crystal & theory & remark & reaction threshold energy from thermochemistry at 0 K [eV] \\
\hline
the gas-phase dissociative electron attachment e⁻ + SbS2 → SbS + S⁻ & r2SCAN-D4//ωB97X-D3(BJ) & not checked against measurements & 0.58 \\
reaction WO₂Br(g) + e⁻ → WOBr(g) + O⁻(g) & CCSD(T)//ωB97X-D3(BJ) & not checked against measurements; some of this molecule's thresholds have a large triples correction & 5.72 \\
electron-impact cracking of NiOF gas to NiF⁺ + O + 2e⁻ & PBE0-D3(BJ)//ωB97X-D3(BJ) & not checked against measurements & 13.08 \\
gas-phase dissociative ionization e⁻ + SiMe2(nPr) → SiMe(nPr)⁺ + CH3 + 2 e⁻ & ωB97M-V//ωB97X-D3(BJ) & not checked against measurements & 10.04 \\